At the PBE level, Ge3Si3N8 [Imm2] (+0.75% shear strain between [001] and [010]) shows an electron effective mass m* of 0.37 m_0. At the PBE+D3(BJ) level, Al3Ga3As5Sb [Cm] (+2% biaxial strain in the (001) plane) shows an electron effective mass m* of 0.05 m_0.